DFT results

Compound, Case, Method, Remark, Result
"slab model of the orthorhombic Pca21 HfO2 (010) surface (free-standing, 2 cation layers)", "polar axis along c, clean surfaces", r²SCAN+rVV10, the same calculation in HSE06 missed its lab check; the k-mesh can miss a band edge, "ionisation energy (from the bulk band edge, mean of both faces) 7.50 eV"
free-standing (010) slab of monoclinic (P21/c) ZrO2 with 3 cation layers, nothing adsorbed on either face, one-shot HSE06 on r²SCAN+rVV10 orbitals and geometries, not checked against measurements; it may have no barrier to the lower form; only metastable; the k-mesh can miss a band edge, ionisation energy (mean of both faces) 8.47 eV; electron affinity (mean of both faces) 3.11 eV; calculated band gap (counting any surface states) 5.36 eV
free-standing (001) slab of monoclinic (P21/c) Hf0.5Zr0.5O2 with 2 cation layers, "bare, with alternating planes of hafnium and zirconium", one-shot HSE06 on r²SCAN+rVV10 orbitals and geometries, not checked against measurements; it may have no barrier to the lower form; only metastable; the k-mesh can miss a band edge, ionisation energy (face with the higher vacuum level) 7.98 eV; ionisation energy (face with the lower vacuum level) 7.89 eV; electron affinity (face with the higher vacuum level) 2.98 eV; electron affinity (face with the lower vacuum level) 2.89 eV; calculated band gap (counting any surface states) 5.00 eV